RPBE on r2SCAN geometries predicts that the recoil ejection of GeCl from the surface of Si0.5Ge0.5(100)-(2×1), with one Cl on each dimer atom (kick along the outward normal to the group GeCl as a whole, which has 1 Ge-Ge and 2 Ge-Si bonds to the surface and whose Ge lies 2.07 Å below the highest atom, 1.22 nm² cell at 0 K) (remark: not checked against measurements) has an energy cost of removing a neutral GeCl group with both fragment and surface held rigid of 4.27 eV.
r2SCAN+rVV10 on r2SCAN geometries predicts that the recoil ejection of Cl from the surface of α-cristobalite SiO2(101) with 4.9 single silanols per nm², then modified (added HCl: 1.2 per nm²) (kick along the outward normal to the Cl atom, which has no covalent bonds to the surface and is outermost, 1.63 nm² cell at 0 K) (remark: not checked against measurements; it's an ion on the surface but leaves neutral, so this includes moving an electron) has an energy cost of removing a neutral chlorine atom with all atomic positions fixed of 5.70 eV.
PBEsol on r2SCAN geometries predicts that the recoil ejection of NH from the surface of (0001) surface of β-Si<sub>3</sub>N<sub>4</sub> bearing 6.0 OH and 6.0 NH per nm² (kick along the outward normal to the group NH as a whole, which has 2 N-Si bonds to the surface and whose N lies 1.35 Å below the highest atom, 1.50 nm² cell at 0 K) (remark: not checked against measurements) has an energy cost of removing a neutral NH group with both fragment and surface held rigid of 7.85 eV.
DFT-r2SCAN gives the recoil ejection of Cl from the surface of Si(100)-(2×1), with one H on each dimer atom, then modified (H replaced by Cl: 6.8 per nm²) (kick along the outward normal to the Cl atom, which has 1 Cl-Si bond to the surface and is outermost, 1.18 nm² cell at 0 K) (remark: this method missed its lab check on differences between elements' cohesive energies) an energy cost of removing a neutral chlorine atom with all atomic positions fixed of 4.07 eV.